Simulation summary

When monoclinic ordered Mg2Sn0.5Si0.5O4 in P2/m, No. 10 is calculated with PBE (remark: doubtful: the result may have an error that comes from the set-up or the analysis), the average Mg-site bond length (first coordination sphere) is 2.082 Å.
We ran PBE on orthorhombic ordered Mg0.25Cd0.25Hg0.5S in Pmm2, No. 25 and found that its hole eff. mass (directional harmonic avg.) is 0.267 m_e.